First-principles data

Task: estimate the PET-OMat-S (machine-learned potential) result for PdAuIn4 (P4/mmm).
Answer: Hill shear modulus 25.04 GPa, Hill Young's modulus E_H 65.41 GPa, C11 88.58 GPa, C12 36.97 GPa, C13 42.50 GPa and C33 84.64 GPa